r2SCAN run on Sc₄Ag₂AuIn (#166) finished: elastic constant C11 = 149 GPa, elastic constant C12 = 72.6 GPa, elastic constant C13 = 52.9 GPa, elastic constant C33 = 169 GPa, elastic constant C44 = 30.2 GPa, elastic constant C14 = -15.1 GPa